Simulation summary

At the transition-state theory on rev-vdW-DF2//r²SCAN+rVV10 level, the reaction Hf(NMe2)4 → Hf(NMe2)3* + NMe2* (Hf(NMe2)4 = tetrakis(dimethylamido)hafnium) at a full inhibitor layer of aniline (bound by aniline → C6H6N* + H*; 1.7 per nm²), less one molecule per cell, on bare amorphous HfO2 substrate (at a gas pressure of 10 Pa, in a 1.19 nm² simulation cell) (remark: not checked against measurements; from a constrained structure, not a true saddle; one patch of a glass that a learned potential made; the constraint may raise the top; the reference layer relaxed to a lower form; with estimated vibrations) shows an Arrhenius activation energy at 250 °C, relative to the adsorbed state of 0.90 eV, a base-10 logarithm of the unimolecular rate constant from the adsorbed state in s⁻¹ at 250 °C of 4.4 and a base-10 logarithm of the reactive sticking coefficient, 250 °C of 0.0.
At the transition-state theory on optB88-vdW//r²SCAN+rVV10 level, the reaction WOCl4 → WOCl4* (between the inhibitors) at a full inhibitor layer of butanethiol (bound by BuSH → C4H9S* + ½ H2; 6.1 per nm²), less one molecule per cell, on clean (110) surface of tungsten (at a gas pressure of 10 Pa, in a 1.48 nm² simulation cell) (remark: not checked against measurements; a lower path may exist; from a constrained structure, not a true saddle; its electronic state is in doubt; the adsorbed precursor is ionized, so this holds only at about one per cell; the inhibitors move aside, over an unknown barrier; the reference layer relaxed to a lower form; the top may be a constrained point on the way into the layer; with estimated vibrations) shows an Arrhenius activation energy at 400 °C, relative to the adsorbed state of 0.31 eV and a base-10 logarithm of the unimolecular rate constant from the adsorbed state in s⁻¹ at 400 °C of 9.9.
At the transition-state theory on r²SCAN+rVV10 level, the reaction [C4H9S]* + MoCl5 → Cl* + [C4H9S]MoCl4 at a full inhibitor layer of butanethiol (bound by BuSH → C4H9S* + ½ H2; 5.9 per nm²) on bare Cu(100) (1.01 nm² cell, gas at 10 Pa) (remark: not checked against measurements; a lower path may exist; an inhibitor lifts off the surface, over an unknown barrier; each molecule is taken to wait as the bound ion; from a constrained structure, not a true saddle; includes a rearrangement of the surface; other bonds change too; the adsorbed precursor is ionized, so this holds only at about one per cell; the top may be a constrained point on the way into the layer; with estimated vibrations) shows an Arrhenius activation energy at 400 °C, relative to the adsorbed state of 1.37 eV, a log10 of the forward prefactor in s⁻¹ at 400 °C, with the adsorbed state as the initial state of 12.2 and a base-10 logarithm of the unimolecular rate constant from the adsorbed state in s⁻¹ at 400 °C of 1.9.
At the transition-state theory on rev-vdW-DF2//r²SCAN+rVV10 level, the reaction [C4H9S]* + Ru(cymene)(chd) → [C4H9S]Ru(cymene)* + chd (Ru(cymene)(chd) = (1,3-cyclohexadiene)(p-cymene)ruthenium) at a full inhibitor layer of butanethiol (bound by BuSH → C4H9S* + ½ H2; 5.6 per nm²) on pristine (100) surface of TiN (at a gas pressure of 10 Pa, in a 1.78 nm² simulation cell) (remark: not checked against measurements; from a constrained structure, not a true saddle; its electronic state is in doubt; the reference layer relaxed to a lower form; with estimated vibrations) shows an Arrhenius activation energy at 250 °C, relative to the adsorbed state of 6.89 eV, a base-10 logarithm of the unimolecular rate constant from the adsorbed state in s⁻¹ at 250 °C of -53.8 and a base-10 logarithm of the reactive sticking coefficient, 250 °C of -69.2.
At the transition-state theory on HSE06-D3(BJ)//r²SCAN+rVV10 level, the reaction Cl* + PH2(tBu) → PH(tBu)* + HCl (PH2(tBu) = (tert-butyl)phosphine) on 2×1 reconstruction of the Si0.5Ge0.5 (100) surface terminated with one chlorine per dimerized atom (at a gas pressure of 10 Pa, in a 1.22 nm² simulation cell) (remark: r2SCAN+rVV10 missed its lab check on sticking probabilities; a lower, reacted state exists; one random arrangement of the alloy) shows an Arrhenius activation energy at 250 °C, relative to the adsorbed state of 0.72 eV, a base-10 logarithm of the unimolecular rate constant from the adsorbed state in s⁻¹ at 250 °C of 6.5, a log10 kr (reverse reaction, kr in s⁻¹) at 250 °C of 12.8 and a base-10 logarithm of the reactive sticking coefficient, 250 °C of -7.9.
According to transition-state theory on rev-vdW-DF2//r²SCAN+rVV10, the reaction [C2H4S2]H* + Ru(EtCp)2 → [C2H4S2]Ru(EtCp)* + EtCpH (Ru(EtCp)2 = bis(ethylcyclopentadienyl)ruthenium) at a full inhibitor layer of 1,2-ethanedithiol (bound by ethanedithiol + NH2* → C2H5S2* + NH3; 3.4 per nm²), less one molecule per cell, on a-Si3N4 with 4.3 NH2/nm² and 4.3 NH/nm² (at a gas pressure of 10 Pa, in a 1.16 nm² simulation cell) (remark: not checked against measurements; a lower path may exist; its edge-sharing tetrahedra may be unusually reactive; one patch of a glass that a learned potential made; the reference layer relaxed to a lower form; the slab has a lower form; with estimated vibrations) has an Arrhenius activation energy at 250 °C, relative to the adsorbed state of 1.53 eV, a base-10 logarithm of the unimolecular rate constant from the adsorbed state in s⁻¹ at 250 °C of -0.9, a log10 kr (reverse reaction, kr in s⁻¹) at 250 °C of 4.0 and a log10 of forward reaction events per site per second at 250 °C, disregarding the reverse reaction of -8.5.
According to transition-state theory on HSE06-D3(BJ)//r²SCAN+rVV10, the reaction O-H* + MoCl5 → O-MoCl4* + HCl at a full inhibitor layer of (dimethylamino)dimethyl(3,3,3-trifluoropropyl)silane (bound by SiMe2(C2H4CF3)(NMe2) + H* → SiC5H10F3* + C2H7N; 2.1 per nm²), less one molecule per cell, on amorphous SiO2 with 4.1 OH per nm² (1.45 nm² cell, gas at 10 Pa) (remark: not checked against measurements; one patch of a glass that a learned potential made; the slab has a lower form; with estimated vibrations) has an Arrhenius activation energy at 400 °C, relative to the adsorbed state of 0.87 eV, a base-10 logarithm of the unimolecular rate constant from the adsorbed state in s⁻¹ at 400 °C of 6.7, a log10 kr (reverse reaction, kr in s⁻¹) at 400 °C of 8.0 and a base-10 logarithm of the reactive sticking coefficient, 400 °C of -3.9.
According to transition-state theory on optB88-vdW//r²SCAN+rVV10, the reaction Hf(NMe2)4 → Hf(NMe2)3* + NMe2* (Hf(NMe2)4 = tetrakis(dimethylamido)hafnium) at a full inhibitor layer of octylphosphonic acid (bound by OctPO3H2 → PC8H18O3* + ½ H2; 5.7 per nm²) on clean (0001) surface of ruthenium (at a gas pressure of 10 Pa, in a 1.57 nm² simulation cell) (remark: not checked against measurements; a structure isn't fully relaxed; a surface atom is drawn up, over an unknown barrier; from a constrained structure, not a true saddle; with estimated vibrations) has an Arrhenius activation energy at 250 °C, relative to the adsorbed state of 6.87 eV, a base-10 logarithm of the unimolecular rate constant from the adsorbed state in s⁻¹ at 250 °C of -57.6 and a base-10 logarithm of the reactive sticking coefficient, 250 °C of -70.0.
At the transition-state theory on optB88-vdW//r²SCAN+rVV10 level, the reaction C5H13O2Si* + H2 → C5H14O2Si + H* at a full inhibitor layer of trimethoxy(propyl)silane (bound by Si(nPr)(OMe)3 → SiC5H13O2* + CH2O* + ½ H2; 2.0 per nm²) on clean (110) surface of molybdenum (at a gas pressure of 10 Pa, in a 1.54 nm² simulation cell) (remark: r2SCAN+rVV10 missed its lab check on layers' densities and losses; a lower path may exist; an unconfirmed saddle; the saddle may be that of another motion; with estimated vibrations) shows an Arrhenius activation energy at 250 °C, relative to the adsorbed state of 1.07 eV, a base-10 logarithm of the unimolecular rate constant from the adsorbed state in s⁻¹ at 250 °C of 0.0, a log10 kr (reverse reaction, kr in s⁻¹) at 250 °C of 1.8 and a base-10 logarithm of the reactive sticking coefficient, 250 °C of -11.5.